Computed values

According to r2SCAN molecular dynamics, the recoil ejection of Zn from the surface of amorphous InGaZnO4 bearing OH, reconstructed and then loaded with 3.4 HF per square nanometre (kick along the outward normal to the Zn atom, which has 3 Zn-O and 1 Zn-F bonds to the surface and lies 1.29 Å below the highest atom, 1.16 nm² cell at 0 K) (remark: not checked against measurements; may be off, as the trajectory didn't conserve energy well; a learned potential made the glass) has an estimated residual outward kinetic energy of ZnF(OH) after escape, for a recoil energy of 10.38 eV of 0.35 eV.